Simulation summary

formula  space group  functional  volume [Å³/atom]
monoclinic Cu3K2O4  No. 12  r2SCANh  12.5